compound, case, theory, kinetic energy of Ga(OH) along the surface normal at t = 151.3 fs [eV], kinetic energy of Ga(OH) along the surface normal at t = 193.3 fs [eV]
GaN(0001) surface with OH on 75 % of the outermost Ga atoms and H₂O on the remaining 25 %, "recoil ejection of Ga(OH) from the surface, kick along the outward normal to the group Ga(OH) as a whole, which has 3 Ga-N bonds to the surface and whose Ga lies 2.34 Å below the highest atom, 1.05 nm² cell at 0 K, one trajectory after a recoil of 11.01 eV", r²SCAN molecular dynamics, 0.65, 0.61